Calculated properties

| Crystal | Symmetry | System | Functional | Remark | Result |
|---|---|---|---|---|---|
| Cu$_5$Pt$_2$ | C2/c | - | r²SCAN | - | unit-cell parameter a 11.67 angstrom; b 4.458 angstrom; cell length c 6.843 angstrom; ρ 13.22 g cm⁻³; mean nearest-neighbour distance 2.551 angstrom; angle between the a and c axes of the conventional cell 92.91 deg |
| AgPd$_2$Sr$_2$ | P4/mbm | (100) slab, 14.8 Å film | GGA-PBEsol | - | near-Fermi-level density of states (DOS, window half-width ≈ 0.2 eV) 0.412 states/eV per atom |
| NiPdPtFe | I$\bar{4}$m2 | (100) slab, 3.8 Å film | HSE | - | magnetic moment 1.3 μB per atom |
| CoRuBaO$_5$ | C2/c | (110) slab, 10.4 Å film | WC | doubtful: it includes the strain energy of another functional's geometry | surface formation energy 0.7 J/m^2 |